Calculated properties

[PBE+D3(BJ)] BiTe (space group P63/mmc), starting from the wurtzite structure (remark: doubtful): average DOS within approximately ±0.2 eV of the Fermi level = 0.827 states/eV per atom
[TPSS] Mg2Ni (space group Fm-3m): average DOS within approximately ±0.2 eV of the Fermi level = 0.397 states/eV per atom, average vF = 7.591 10⁵ m/s
[DFT-LDA] Ge2SbGaTe5 (space group P3m1), -4.5% biaxial strain in the (0001) plane (remark: doubtful): average DOS within approximately ±0.2 eV of the Fermi level = 0.380 states/eV per atom
[LDA (VWN)] TiWS3Se (space group P3m1) (remark: doubtful): average DOS within approximately ±0.2 eV of the Fermi level = 0.216 states/eV per atom